Formula	Symmetry	System	Theory	Result
melilite-type FeBa2Ge2O7	-	neutral iron vacancy defect (v_Fe), 48-atom cell	r²SCAN	mean radial displacement of the defect's first coordination shell (positive outward) 0.324 angstrom; largest host-atom relaxation distance 0.351 angstrom
Mo2VO8	P-3m1, no. 164	-	LDA	average DOS within approximately ±0.4 eV of the Fermi level 0.313 states/eV per atom; spin polarization P close to the Fermi level 51.87 %; maximum local spin moment 0.647 μB
IrCr(100)	Cmmm, no. 65	8.6 Å film	PBEsol	magnetic moment per atom 0.11 μB/atom
ordered Mn2IrRh2PtAl0.5Ga1.5	Fmm2, no. 42	-	HSE06	average DOS within approximately ±0.4 eV of the Fermi level 0.131 states/eV per atom; spin polarization P close to the Fermi level 21.28 %; maximum local spin moment 4.169 μB